First-principles data

compound & space group & method & crystal density [g/cc] & observed \\
\hline
FeCrO3 & R-3 & r2SCAN+U & 5.21 & FeCrO3 (R-3c): density 5 g/cm³ \\